Simulation summary

- Al (Fm-3m), I randomly substituted for Al, concentration of 5.8 per 100 host sites: PBEsol (remark: the lattice partly rebuilt itself on relaxing; a cell changed shape, which a film might not allow) r.m.s. atomic displacement √⟨u²⟩ relative to the lattice sites 0.93 Å, maximum principal strain relative to the perfect crystal at equal volume, in any cell, ±2 percentage points 12.1 %
- VSi2 (P6_222), O atoms dispersed at random in the lattice interstices, 3.2 for every 100 sites of the host lattice, starting from ferromagnetic order: PBEsol (remark: the interstitials may not be on their most stable site) r.m.s. atomic displacement √⟨u²⟩ relative to the lattice sites 0.09 Å, maximum principal strain relative to the perfect crystal at equal volume, in any cell, ±2 percentage points 0.5 %, average CN (interstitial–Si) 2, average CN (interstitial–V) 2
- TiSi2 (Fddd), Ag randomly substituted for Ti, c = 2.9/100 per lattice site, or 9% relative to Ti sites only: PBEsol r.m.s. atomic displacement √⟨u²⟩ relative to the lattice sites 0.07 Å, maximum principal strain relative to the perfect crystal at equal volume, in any cell, ±2 percentage points 0.5 %
- CuAl2 (I4/mcm), randomly placed Si atoms on Al sites, 11.9 per 100 lattice sites, or 18% of the Al sites: PBEsol r.m.s. atomic displacement √⟨u²⟩ relative to the lattice sites 0.06 Å, maximum principal strain relative to the perfect crystal at equal volume, in any cell, ±2 percentage points 1.3 %
- LuSi (Cmcm), Si randomly substituted for Lu, c = 6.2/100 per lattice site, or 12% relative to Lu sites only: PBEsol (remark: many defects may have changed form on relaxing) r.m.s. atomic displacement √⟨u²⟩ relative to the lattice sites 0.32 Å, maximum principal strain relative to the perfect crystal at equal volume, in any cell, ±2 percentage points 1.5 %
- Ta (Im-3m), F atoms dispersed at random in the lattice interstices, concentration of 12.0 per 100 host sites: PBEsol (remark: not fully relaxed) r.m.s. atomic displacement √⟨u²⟩ relative to the lattice sites 0.22 Å, maximum principal strain relative to the perfect crystal at equal volume, in any cell, ±2 percentage points 0.8 %, average CN (interstitial–Ta) 4.6
- Cu (Fm-3m), Ti randomly substituted for Cu, concentration of 2.9 per 100 host sites: PBEsol r.m.s. atomic displacement √⟨u²⟩ relative to the lattice sites 0.04 Å, maximum principal strain relative to the perfect crystal at equal volume, in any cell, ±2 percentage points 1.1 %
- Ru (P6_3/mmc), Mg randomly substituted for Ru, concentration of 12.0 per 100 host sites: PBEsol r.m.s. atomic displacement √⟨u²⟩ relative to the lattice sites 0.06 Å, maximum principal strain relative to the perfect crystal at equal volume, in any cell, ±2 percentage points 0.7 %
- MoSi2 (I4/mmm), atomic site-swapping disorder, Bragg–Williams order parameter 0.50, with 1 for perfect order and 0 for complete disorder, initialized ferromagnetically: PBEsol (remark: the lattice partly rebuilt itself on relaxing; a cell changed shape, which a film might not allow; relaxed without spin) r.m.s. atomic displacement √⟨u²⟩ relative to the lattice sites 0.50 Å, maximum principal strain relative to the perfect crystal at equal volume, in any cell, ±2 percentage points 3.7 %
- NiAl (Pm-3m), randomly placed Cl atoms on Ni sites, 2.8 per 100 lattice sites, or 6% of the Ni sites: PBEsol r.m.s. atomic displacement √⟨u²⟩ relative to the lattice sites 0.12 Å, maximum principal strain relative to the perfect crystal at equal volume, in any cell, ±2 percentage points 0.8 %
- W (Im-3m), Ag randomly substituted for W, concentration of 3.0 per 100 host sites: PBEsol r.m.s. atomic displacement √⟨u²⟩ relative to the lattice sites 0.03 Å, maximum principal strain relative to the perfect crystal at equal volume, in any cell, ±2 percentage points 0.1 %